formula; symmetry; case; theory; remark; result
delta-GeS2; I4_1/acd; H_i defect; r2SCAN+rVV10 with HSE06 band edges; -; "zero-phonon line energy E_ZPL for capture of a hole by the defect with charge -1 2.17 eV; lattice reorganization energy λ (h⁺ capture, initial q = -1) 0.84 eV; peak emission energy Eem for hole capture at charge -1 (if radiative) 1.33 eV; FWHM at room temperature of the luminescence from hole capture by a centre of charge -1 0.52 eV"
α-Al2O3; -; C_Al–Ca_Al; DFT-r2SCAN; the host may rearrange around C_Al–Ca_Al(+2); "ε(3+/2+) − Ev -0.45 eV; ε(2+/+) − Ev 0.04 eV"
Zn3Te2Se; Cc; F_Se defect, under the most favorable growth conditions for the defect; r2SCAN+rVV10 with HSE06 band edges; -; "E_f(q = +1, EF = E_VBM) 0.64 eV; E_f(q = 0, EF = E_VBM) 2.38 eV; E_f(q = -1, EF = E_VBM) 3.35 eV"
2H-MoS2; -; O_S–Re_Mo; DFT-HSE06; -; "magnetic moment (q = +1) 0 Bohr magnetons; magnetic moment (q = 0) 1 Bohr magnetons"
NaGaH4(010) surface; Cmcm; 2 H termination above NaGa, from the bulk band edges; DFT-HSE06; -; ionisation energy 7.37 eV
YScO3; Ibca; Zr_Sc defect, 8c site (0.46, 0, 0.25); DFT-HSE06; -; "zero-phonon line energy E_ZPL for capture of a hole by the defect with charge 0 4.93 eV; lattice reorganization energy λ (h⁺ capture, initial q = 0) 1.34 eV; average phonon energy for hole capture in charge state 0 56 meV; lower bound to the Huang-Rhys S factor for hole capture at a centre in charge state 0 24.1; ΔEb (classical, nonradiative hole capture, q = 0) 2.42 eV; peak emission energy Eem for hole capture at charge 0 (if radiative) 3.60 eV"
PrYbSe3; Cmcm; (001) surface, ending in Se over Yb; r2SCAN+rVV10; -; electron work function 5.59 eV
K2MoOCl5(100) surface; Pnma; a half layer of O2Cl2 termination above Mo, 2 Cl, 2 K, Cl, 2 Cl, Cl, 2 K, 2 Cl, Mo and O2Cl2; r2SCAN+rVV10; -; "height of occupied surface states above the valence-band maximum (VBM) 0.22 eV; scalar surface stress ½ Tr f (positive if tensile) 0.0 N/m"
monoclinic HfO2; P21/c; Nb on Hf's site next to interstitial N; PBE0; "Nb_Hf–N_i(-2) can rearrange into a lower defect; Nb_Hf–N_i can rearrange into a lower defect"; ε(0/2-) − Ev 3.80 eV
Cs2RbCo(CN)6(010) surface; P2_1/c; N (out of CN2) termination above CN (out of CN2), C, Cs, N, C, RbCo, C, N, Cs, C, CN2, CN2 and C; DFT-r2SCAN; -; "height of occupied surface states above the valence-band maximum (VBM) 0.48 eV; scalar surface stress ½ Tr f (positive if tensile) -0.1 N/m"
Li2MgBr4; Cmmm; Sc_Mg defect, under the most favorable growth conditions for the defect; r2SCAN with HSE06 band edges; -; "E_f(q = +1, EF = E_VBM) -3.64 eV; E_f(q = 0, EF = E_VBM) 0.45 eV; E_f(q = -1, EF = E_VBM) 6.25 eV; E_f(q = -2, EF = E_VBM) 12.09 eV; E_f(q = -3, EF = E_VBM) 18.61 eV"
MgTeSe (88.9% Se); F-43m; random mixed crystal; DFT-HSE06; -; calculated E_gap 3.22 eV
CoGa2F9(100) surface; C2/m; a half layer of F termination above Ga, from the bulk band edges; r2SCAN+U; -; ionisation energy 10.49 eV
beta-GaSe; P63/mmc; Se vacancy; r2SCAN+rVV10 with HSE06 band edges; -; FWHM at room temperature of the luminescence from hole capture by a centre of charge -1 0.34 eV
Mo; -; vacancy-mediated Ni diffusion on the Mo sublattice; DFT-r2SCAN; -; "migration energy (Em) for three-dimensional transport 1.32 eV; maximum saddle-point energy of jumps in which the solute moves 0.79 eV; diffusional activation energy 4.15 eV; energy of vacancy formation 3.07 eV; binding energy of the solute-vacancy pair (positive when bound) 0.23 eV"
Ca3Al2Si2(001) surface; Immm; Ca termination above Si; DFT-r2SCAN; -; surface energy per unit area 0.56 J m-2